Simulation summary

| formula | space group | case | method | remark | result |
|---|---|---|---|---|---|
| non-crystalline In–Ga–Zn oxide with [In]:[Ga]:[Zn] = 1:4:1 | - | O atom (neighbours Ga at 1.86 Å (which has 4 O), Ga at 1.87 Å (4 O), In at 2.10 Å (4 O); 2.46 Å from the defect) at interstitial H (charge -1; as H on metal; nearest metals Ga at 1.8 Å, In at 1.9 Å, Ga at 2.8 Å, Ga at 3.0 Å and Zn at 3.2 Å) | DFT-r2SCAN | not checked against measurements; a learned potential made the glass; usually not the lowest form at this charge; without the cell's charged background, about 0.2 eV higher per unit of positive charge; with the core hole its sign may differ | initial-state oxygen 1s core-electron binding energy minus its mean value in the film without defects -0.53 eV; initial-state O 1s core-level shift (CLS) from the same atom's binding energy in the pristine structure -0.62 eV |
| ligand-exchange pathway from TaI5 + GeH4 to TaHI4 + GeH3I in the gas phase | - | - | PBE0-D3(BJ)//ωB97X-D3(BJ) | not checked against measurements | enthalpy of activation at 298 K (singlet pathway, from separated reactants) 62.5 kJ/mol |
| W | #223 | phosphorus interstitial migration, highest-energy TS for 3D migration, P neighbors: 5 W | DFT-r2SCAN | - | minimum P-W distance 2.15 Å; shortest distance from P to any W site of the undistorted host lattice 1.55 Å; phosphorus hopping distance 2.53 Å |
| second saddle point along the aqueous acid-hydrolysis pathway for Si-Ge bond scission in SiH(OH)2-GeH3 by H3O⁺ (SiGe cluster model) | - | 3 further explicit waters, etchant at 1 mol/L, direct path with no adduct; at this point: 2 H transfers | B3LYP-D4/C-PCM | - | d(Si–Ge) for the bond to the leaving group 4.113 Å; imaginary frequency magnitude 923 cm-1 |
| ZnO | - | Fe_i center, net charge: +2, number of unpaired electrons: 4 | DFT-HSE06 | - | on-site IFC of Fe (softest axis) 8.6 eV/Å²; Fe self-force constant in the principal direction of intermediate stiffness 9.9 eV/Å²; on-site force constant of Fe along the stiffest direction 17.6 eV/Å² |
| Ir(111) with no preadsorbed species | - | band of the bend of SiH bonded to three Ir (the higher in wavenumber of 2 such; one mode per cell) at the reacting site after the step SiH3* → SiH2* + H* (earlier: SiH4 dissociates at its bond to H), simulation cell of 1.0 nm² | r²SCAN+rVV10 | such values missed their lab check in r2SCAN+rVV10; one H had left the Si atom beforehand, which the equation doesn't show; the product may have lower forms | ν̃_harm 605 cm-1; harmonic freq. (deuterated, H → D) 429 cm-1 |
| non-crystalline In-Zn oxide of metal composition In:Zn = 1:5 | - | O atom (bonded to 1 In and 3 Zn; 2.99 Å from the defect) at an O vacancy holding two H (charge +2; as one H on metal and a hydroxyl; the missing O was bonded to 2 In and 2 Zn; nearest metals Zn at 1.8 Å, In at 2.4 Å, In at 2.4 Å, Zn at 2.8 Å and Zn at 3.6 Å) | DFT-r2SCAN | not checked against measurements; a learned potential made the glass; without the cell's charged background, about 0.2 eV higher per unit of positive charge; with the core hole its sign may differ | initial-state oxygen 1s core-electron binding energy minus its mean value in the film without defects 0.06 eV; initial-state O 1s core-level shift (CLS) from the same atom's binding energy in the pristine structure 0.28 eV |
| gas-phase reaction Pt(CO)3(PF3) → Pt(CO)2(PF3) + CO | - | - | a collision-limit estimate on PBE0-D3(BJ) | not checked against measurements | common logarithm of an upper bound on the high-pressure-limit rate constant in s⁻¹ at 200 °C 9.9; common logarithm of an upper bound on the high-pressure-limit rate constant in s⁻¹ at 300 °C 11.4; common logarithm of an upper bound on the high-pressure-limit rate constant in s⁻¹ at 400 °C 12.4 |
| ordered AlSb0.5As0.5 | #115 | Gd_Al center, ordered phase of the alloy | DD-RSH-CAM | - | d_NN(Gd–As) at q = 0 2.78 Å; off-center displacement of Gd (charge state 0) 0.27 Å |
| AlSb | - | Pt_Al center | DFT-HSE06 | - | d_NN(Pt–Sb) at q = +1 2.58 Å; off-center displacement of Pt (charge state +1) 0.20 Å; d_NN(Pt–Sb) at q = 0 2.60 Å; off-center displacement of Pt (charge state 0) 0.17 Å; d_NN(Pt–Sb) at q = -1 2.59 Å; off-center displacement of Pt (charge state -1) 0.07 Å |
| NH2/NH-terminated a-Si3N4, reconstructed, then dosed with HCl at 3.4 nm⁻² | - | recoil ejection of NH3 from the surface, NH3 launched as a whole along the outward normal, its N having 1 bond to surface Si and lying 2.00 Å below the outermost atom, 1.16 nm² surface cell, T = 0 K | r²SCAN molecular dynamics | not checked against measurements; a learned potential made the glass | est. post-escape outward K.E. of NH3 (recoil energy 4.437 eV) 0.22 eV; est. post-escape outward K.E. of NH3 (recoil energy 5.326 eV) 1.26 eV |
| bare (111)-oriented copper surface | - | surface Cu atom (bonded to 9 Cu, and to B of the adsorbate; level with the adsorbate-free surface's top heavy atom; one of 2 alike) beside the adsorbed product of the step BCl3 → BCl2* + Cl*, θ = 1.14 nm⁻² | r²SCAN on r²SCAN+rVV10 geometries | the product may have lower forms | initial-state Bader charge of Cu (no core hole) 0.01 e; Cu Bader charge (core-hole state, incl. hole charge) 0.49 e; max–min spread in initial-state Cu 2p3/2 chemical shifts among like atoms 0.07 eV |
| a-In2O3 | - | O atom (bonded to 4 In at 2.11 to 2.23 Å), defect-free, melt-quenched sample 6 | LAK on r²SCAN geometries | such values missed their lab check; a learned potential made the glass | ¹⁷O quadrupolar coupling constant C_Q 2.28 MHz |
| HfSiO4 (amorphous) | - | reaction Si-O + H2S → Si-SH + H-O of one molecule with one Si-O bond, one bond chosen as representative, 1.62 Å long, coordination 4 O at the attacked Si and 2 Si at the leaving O, angle at that O 138° | transition-state theory on r²SCAN+rVV10 | not checked against measurements; a learned potential made the glass; no tunnelling or back reaction | log10 prefactor (s⁻¹, incl. ZPE term, 25 °C) 14.2; log10 prefactor (s⁻¹, incl. ZPE term, 400 °C) 13.3; log10 prefactor (s⁻¹, incl. ZPE term, 900 °C) 13.1 |
| bare monoclinic HfO2(-111) | - | I atom (bonded to 2 Hf of the surface) of reacted TiI4 (split into I3Ti (on Hf and O) and I (on Hf)), coverage 0.76 per nm² | PBEsol ΔSCF on r²SCAN+rVV10 geometries | its lab check passed, but had no case like this; other products may be lower | I 3d5/2 binding energy (referenced to the vacuum level of the adsorbate-free surface, calibrated to one measured line) 624.13 eV |
| non-crystalline In–Ga–Zn oxide with [In]:[Ga]:[Zn] = 3:2:1 | - | In atom (with a share of the trapped electrons; neighbours O at 2.15, 2.21 and 2.22 Å; nearest metal Ga at 2.69 Å; 3.52 Å from the defect) at interstitial H (charge -1; as a hydroxyl; nearest metals Ga at 2.6 Å, Ga at 2.6 Å, In at 2.6 Å, Ga at 2.6 Å and In at 2.7 Å) | DFT-r2SCAN | not checked against measurements; a learned potential made the glass; it may ionize in a larger cell; metals trap two of the electrons, and in HSE06 such forms are almost never as stable as charge +1; without the cell's charged background, about 0.2 eV higher per unit of positive charge; with the core hole its sign may differ | initial-state indium 1s core-electron binding energy minus its mean value in the film without defects 0.27 eV; initial-state In 1s core-level shift (CLS) from the same atom's binding energy in the pristine structure 0.14 eV |
| AlN | - | Ru_Al center, charge -2, spin 3/2, about C3v symmetry, nucleus: Al with 4 N at 1.88 to 1.89 Å, 5.23 Å from the atom with the most spin | DFT-HSE06 | the isotropic part lacks core polarization | isotropic ²⁷Al HFCC 2.15 MHz; ²⁷Al anisotropic hyperfine constant b (A∥ = a + 2b) 0.26 MHz |
| theta-Al2O3 | C2/m | N on O's site next to interstitial H, charge -1, spin 1/2, on the O site with 3 Al at a mean 1.83 Å, about Cs symmetry, nucleus: Al with 4 O at 1.78 to 1.84 Å, 2.18 Å from the atom with the most spin, mean of 2 alike | r²SCAN on HSE06 geometries | this charge is never the stable one | quadrupole coupling constant C_Q(²⁷Al) 3.44 MHz; Voronoi spin population of the atom 0.132 electrons |
| non-crystalline In–Ga–Zn oxide with [In]:[Ga]:[Zn] = 2:3:1 | - | O atom (bonded to 1 In, 1 Ga and 1 Zn at 1.84 to 2.04 Å), defect-free, melt-quenched sample 7 | r²SCAN with semicore states | such values missed their lab check; a learned potential made the glass | ¹⁷O quadrupolar coupling constant C_Q 4.55 MHz |
| 4H-SiC | - | F_i–C_i pair, 4H polytype, charge -3, atom: C with 1 C at 1.49 Å and 4 Si at 1.71 to 2.18 Å, part of the defect | HSE06 ΔSCF on r²SCAN geometries | such values missed their lab check | C 1s XPS chemical shift vs. the mean of all carbon sites in the defect-free crystal -3.17 eV |
| HfZrO4 | Cmmm | Cu on Hf's site | DD-RSH-CAM | not converged with the cell's size; less sure for a partly filled d or f shell; this method missed its lab check | (0/2−) CTL above the VBM 1.61 eV; (0/2−) CTL below the CBM 4.91 eV |
| non-crystalline In-Zn oxide of metal composition In:Zn = 1:2 | - | O atom (bonded to 1 In and 2 Zn; 3.73 Å from the defect) at interstitial H (charge -1; as a hydroxyl; nearest metals Zn at 2.3 Å, In at 2.4 Å, Zn at 2.5 Å, Zn at 2.6 Å and In at 3.1 Å) | HSE06 on r²SCAN geometries | such values missed their lab check; a learned potential made the glass; it may ionize in a larger cell; metals trap two of the electrons, and in HSE06 such forms are almost never as stable as charge +1; includes a lasting rearrangement of the glass | ¹⁷O quadrupolar coupling constant C_Q 4.79 MHz |
| Cd-substituted InAlP2 (P-4m2, 12.5% of the In sublattice, dopant concentration 1.4×10²¹ cm⁻³) | - | ordered alloy, neutral dopants in a periodic supercell, undoped r2SCAN lattice parameters, without SOC | HSE06 on r²SCAN geometries | not checked against measurements | rms hole–impurity matrix element times supercell volume at momentum transfer 0.78 Å⁻¹, 0.21 eV from the band edge 81 eV Å³ |
| single Fe adatom on clean InP(110) | - | - | DFT-PBEsol | the same calculation in r2SCAN+rVV10 missed its lab check on barriers; the adatom is metastable, as it's lower once it enters or rearranges the surface; it may sink or react before it hops; it lies within the top layers, so is no ordinary adatom; assumes that the spin changes freely along the path; functionals disagree on its spin | adatom migration barrier for hopping in the most favorable direction 0.577 eV; ΔE_hop, second easiest direction 1.587 eV |
| MgO | Fm-3m | C on O's site, net spin 0 μB at charge +4 and 1 μB at charge +3 | HISS | it has rearranged away from the named sites; one charge is never the lowest (negative U); an unsure charge correction | offset ΔQ of the potential energy curve minima for charge states +4 and +3 4.27 amu^½ Å; largest atom displacement on changing charge state, +4/+3 0.53 Å |
| Nb | - | V_Nb–Mg_Nb pair, at the lowest point of the migration energy curve | DFT-PBEsol | a rival form or path lies close; this method missed its lab check | Ω_rel -5.7 Å³ |
| Cl-decorated V_O near the interface between SiO2 and the polar GaN surfaces | - | GaN(0001)/a-SiO2, Ga face, interface 1, distance 0.7 Å into a-SiO2 | DFT-r2SCAN | one site in one model; shallow levels aren't counted; includes a wider rearrangement of the stack | stable charge state q at E_F = E_V (GaN) 1 e; stable charge state at the CBM of GaN -1 e |
| uncovered, distorted (100) face of TaN in its cubic phase | - | surface N atom (bonded to 4 Ta, and to Si of the adsorbate; 0.4 Å above the adsorbate-free surface's top heavy atom) beside intact adsorbed SiH2I2, θ = 0.65 nm⁻² | PBEsol ΔSCF on r²SCAN+rVV10 geometries | its lab check passed, but had no case like this; the thin slab distorts; the surface is metastable, as it has a lower form; the slab is probably too thin, so it may be 0.4 eV off; at best metastable, as a reacted form is lower | N 1s BE (vs. E_F, one-point calibration to experiment) 398.56 eV; N 1s relative binding energy (substrate line set to zero) -0.08 eV |
| Co substituting for Al at the Σ5 (210)[001] symmetric tilt grain boundary in CsCl-type NiAl | - | 2.73 solute atoms per nm² | r²SCAN + Landauer transport | this method missed its lab check on pure metals' clean boundaries; what a magnetic solute adds depends strongly on the functional; the functionals differ on the solute's moment; may not be converged | RA_↑ 1.91 fΩ m²; spin-down RA product 2.24 fΩ m² |
| monoclinic ZrO2 | #14 | V_O–Si_Zr pair, charge +1, spin 1/2, on the O site with 3 Zr at a mean 2.09 Å, about C1 symmetry, nucleus: O with 1 Si at 1.70 Å and 3 Zr at 2.22 to 2.64 Å, 3.85 Å from the atom with the most spin | r²SCAN on HSE06 geometries | this charge is never the stable one | oxygen-17 quadrupole coupling constant (QCC) -3.64 MHz; Voronoi spin population of the atom 0.060 electrons |
| ZrAl3 | I4/mmm | D023 structure, in tension along [110], other stresses relaxed | DFT-r2SCAN | - | ε_trans (⊥ load, ⊥ [001]) at ε_axial = +15% -1.3 %; ε_trans (⊥ load, ⊥ [001]) at ε_axial = +17.5% -1.4 %; ε_trans (⊥ load, ⊥ [001]) at ε_axial = +20% -1.5 % |
| Ni3Si | #221 | W_Ni center | RPBE on r²SCAN geometries | not checked against measurements | dissolution energy of W with elemental bulk W and Ni as reference states 1.67 eV |